Simulation summary

Within PBE, ordered Ga0.8Al0.2N (R3m) is found to have a V/N of 11.5 Å^3/atom.